DFT results

formula & symmetry & system & theory & remark & result \\
\hline
Cd3Hg2Zn3S8 & P3m1 & -3% biaxial strain in the (0001) plane & EV93 & - & theoretical band gap 1.14 eV \\
SrAgZn & P4/nmm & - & DFT-LDA & doubtful: it includes the strain energy of another functional's geometry & formation enthalpy -0.20 eV/atom \\